4H-SiC, iridium in an interstitial position (Ir_i), 4H polytype, charge +2, spin 1/2, about Cs symmetry, nucleus: Si with 4 C at 1.76 to 2.04 Å and 1 Ir at 2.18 Å, 2.18 Å from the atom with the most spin; DD-PBE0 on HSE06 geometries (remark: this charge is never the stable one; sensitive to the k-mesh); spin density integrated over the atom's Voronoi cell: 0.033 electrons
monoclinic HfO2 [P21/c], Ca on Hf's site next to W on Hf's site, charge -1, spin 1/2, about C1 symmetry, nucleus: Hf with 7 O at 2.03 to 2.33 Å, 3.4 Å from the atom with the most spin; PBEsol on HSE06 geometries; spin density integrated over the atom's Voronoi cell: 0.013 electrons
2H-AlN, tin substituting for aluminum (SnAl), charge 0, spin 1/2, about Cs symmetry, nucleus: Sn with 4 N at 2.10 to 2.16 Å, part of the defect and with the most spin; HSE06 (remark: this charge is never the stable one); spin density integrated over the atom's Voronoi cell: 0.263 electrons; site-projected net spin of s character (PAW sphere): 0.216 electrons; p-orbital spin population in the atom's PAW sphere: 0.017 electrons; N_d↑ − N_d↓ in the atom's PAW sphere: 0.014 electrons; f component of the site's PAW-sphere spin magnetisation: 0.024 electrons
diamond cubic Si [Fd-3m], S on Si's site next to Sb on Si's site, charge 0, spin 1/2, about C3v symmetry, nucleus: Si with 4 Si at 2.34 to 2.36 Å, 5.83 Å from the atom with the most spin, mean of 3 alike; PBEsol on HSE06 geometries (remark: the cell is far too small for this state); spin density integrated over the atom's Voronoi cell: 0.005 electrons
monoclinic ZrO2, osmium substituting for zirconium (OsZr), charge +1, spin 3/2, about C1 symmetry, nucleus: Zr with 7 O at 2.04 to 2.35 Å, 3.38 Å from the atom with the most spin; DD-PBE0 on HSE06 geometries; spin density integrated over the atom's Voronoi cell: 0.008 electrons
beta-Ga2O3 [C2/m], Ca on Ga's site next to F on O's site, charge +1, spin 1/2, on the O site with 3 Ga at a mean 1.91 Å and the Ga site with 6 O at a mean 2.00 Å, about C1 symmetry, nucleus: F with 2 Ga at 1.90 to 2.18 Å and 1 Ca at 2.24 Å, part of the defect, 3.58 Å from the atom with the most spin; PBEsol on HSE06 geometries; spin density integrated over the atom's Voronoi cell: 0.000 electrons
cubic diamond (C), substitutional nickel impurity (NiC), charge -2, spin 1, about C3v symmetry, nucleus: Ni with 4 C at 1.77 to 1.78 Å, part of the defect and with the most spin; r2SCAN on HSE06 geometries; spin density integrated over the atom's Voronoi cell: 1.064 electrons
alpha-Al2O3, calcium–vacancy defect pair (CaAl–VO), charge 0, spin 1/2, about C1 symmetry, nucleus: Al with 5 O at 1.83 to 1.96 Å, with the most spin; DD-PBE0 on HSE06 geometries; spin density integrated over the atom's Voronoi cell: 0.270 electrons
β-Si3N4, carbon–germanium defect pair (CSi–GeSi), charge -1, spin 1/2, about C1 symmetry, nucleus: Si with 4 N at 1.72 to 1.75 Å, 2.75 Å from the atom with the most spin; PBEsol on HSE06 geometries; spin density integrated over the atom's Voronoi cell: 0.011 electrons
zincblende GaAs [F-43m], zinc–vacancy defect pair (ZnGa–VAs), charge -1, spin 1/2, about Cs symmetry, nucleus: Ga with 4 As at 2.45 to 2.46 Å, 4.14 Å from the atom with the most spin, mean of 2 alike; r2SCAN on HSE06 geometries (remark: this charge is never the stable one); spin density integrated over the atom's Voronoi cell: 0.027 electrons
diamond-cubic Ge [Fd-3m], substitutional cobalt impurity (CoGe), at the measured lattice, charge -2, spin 3/2, about Td symmetry, nucleus: Ge with 4 Ge at 2.44 to 2.46 Å, 3.97 Å from the atom with the most spin, mean of 12 alike; DD-PBE0 on HSE06 geometries; spin density integrated over the atom's Voronoi cell: 0.021 electrons
α-quartz SiO2, magnesium–potassium defect pair (Mg_Si–K_i), charge 0, spin 1/2, about C1 symmetry, nucleus: Si with 4 O at 1.59 to 1.66 Å, 3.65 Å from the atom with the most spin; DD-PBE0 on HSE06 geometries (remark: HSE06, which gave the structure, may spread the hole too far); spin density integrated over the atom's Voronoi cell: 0.004 electrons
ordered Hf0.5Zr0.5O2 [Pc], lanthanum–tantalum defect pair (LaZr–TaHf), polar orthorhombic phase, Hf and Zr in alternate (001) planes, charge -1, spin 1/2, about C1 symmetry, nucleus: Zr with 7 O at 2.04 to 2.26 Å, 3.45 Å from the atom with the most spin; PBEsol on HSE06 geometries; spin density integrated over the atom's Voronoi cell: 0.026 electrons
zircon-type HfSiO4, silicon–silicon defect pair (SiHf–SiHf), charge +1, spin 1/2, about C1 symmetry, nucleus: Si with 4 O at 1.59 to 1.68 Å, part of the defect, 3.97 Å from the atom with the most spin; DD-PBE0 on HSE06 geometries; spin density integrated over the atom's Voronoi cell: 0.000 electrons
rutile SnO2, gallium–zinc defect pair (GaSn–ZnSn), charge -2, spin 1/2, about Cs symmetry, nucleus: Sn with 6 O at 1.99 to 2.14 Å, 2.14 Å from the atom with the most spin; PBEsol on HSE06 geometries; spin density integrated over the atom's Voronoi cell: -0.006 electrons
3C-GaP, vacancy–hydrogen defect pair (v_Ga–H_i), charge 0, spin 1, about C3v symmetry, nucleus: Ga with 4 P at 2.36 Å, 4.6 Å from the atom with the most spin, mean of 3 alike; PBEsol on HSE06 geometries; spin density integrated over the atom's Voronoi cell: 0.000 electrons